First-principles data

We ran SevenNet-l3i5 (machine-learned potential) on Al2AsP (space group P3m1, No. 156) (-2.4% uniaxial strain along [0001]) and found that its strain-induced change in total energy is 4.778 meV atom⁻¹ and its applied uniaxial stress (σ > 0 for tension) is -2.864 GPa.

As measured, GaS8V4 (F-43m) has a saturation moment per atom of 0.062 μB. We ran PBEsol on lacunar spinel GaS8V4 (space group F-43m, No. 216) and found that its total magnetic moment per atom is 0.36 μB per atom.